Simulation summary

| formula | symmetry | case | functional | remark | result | lab value |
|---|---|---|---|---|---|---|
| Cu2PtRh | P4/mmm | - | PBEsol | without LO-TO splitting | maximum zone-center phonon frequency (no LO-TO splitting) 243 cm-1 | - |
| aluminum nitride | - | under uniaxial strain of +1.2% in the [1-100] direction | PBEsol | - | lattice parameter a 3.140 angstrom; lattice constant c 4.976 angstrom; theoretical density 3.229 g/cm³; mean nearest-neighbor separation 1.896 angstrom; shortest Al–neighbor distance in the first coordination shell 1.896 angstrom; longest Al bond length in the first coordination shell 1.906 angstrom | unstrained AlN (hexagonal, P63mc): density 3.26 g/cm³ (theoretical); unstrained AlN (wurtzite, P63mc): a = 3.112, c = 4.982 Å |
| Ta | Im-3m | - | PBEsol | - | D(E) averaged from about 0.4 eV below to about 0.4 eV above EF 1.274 states/eV per atom; Drude ħω_p (rms average over x, y and z) 9.093 eV; direction-averaged ρλ 4.132 10⁻¹⁶ Ω m² | plasma energy 6.2 eV |
| ordered RbI0.75Cl0.25 | Pm-3m | - | PBE+D3 | - | V/N 49.0 Å³/atom | - |
| SiW | Pm-3m | fixed RuSi cell | revPBE | - | D(E) averaged from about 0.2 eV below to about 0.2 eV above EF 1.009 states/eV per atom; mean carrier speed at the Fermi energy 5.006 10⁵ m/s | - |
| delafossite YCuO2 | R-3m | - | PBEsol | - | V/N 15.0 Å³/atom | - |
| wurtzite boron phosphide | - | +2% biaxial strain in (0001), no Poisson relaxation | PET-OMAD-S (machine-learned potential) | - | energy relative to the unstrained structure 12.06 meV atom⁻¹; avg. in-plane stress (+ = tension) 8.007 GPa | - |
| wurtzite GaN | P63mc | -0.75% biaxial strain in the (0001) plane | PBEsol+D3 | - | energy relative to the unstrained structure 2.041 meV atom⁻¹; avg. in-plane stress (+ = tension) -3.336 GPa | - |
| hcp zinc | - | - | PBEsol | without LO-TO splitting | maximum zone-center phonon frequency (no LO-TO splitting) 155 cm-1 | highest zone-centre phonon 4.57 THz (hcp, 80 K, Γ3+ mode) |
| Sn2GeSi | P-4m2 | - | r²SCAN | doubtful: the gap is so narrow that the bands may be inverted | electron effective mass m* 0.11 mₑ | - |
| AlGa2PSb2 | I-4m2 | - | PBEsol | - | lowest Γ-point phonon frequency excluding acoustic modes (imaginary reported as negative) 53.01 cm-1; lattice thermal conductivity at 300 K, averaged over x, y and z 16.42 W/(m K); phonon thermal conductivity κph in the plane normal to c at 300 K 19.15 W/(m K); orientation-averaged phonon thermal conductivity at 300 K for isotopically pure material 16.76 W/(m K) | - |
| ordered CsI0.25Br0.75 | Im-3m | - | PET-OMAD-S (machine-learned potential) | - | formation energy from the elements -1.82 eV atom⁻¹ | - |